DFT results

HSEsol predicts that ordered Ta$_{0.5}$Nb$_{0.5}$Te$_{2}$ (space group P3m1, No. 156) (periodic 4/4 multilayer) has a theoretical band gap of 0.00 eV.